| Compound | System | Theory | Be–S distance [Å] |
|---|---|---|---|
| gaseous BeS | name: beryllium monosulfide | ωB97X-D3(BJ) | 1.735 |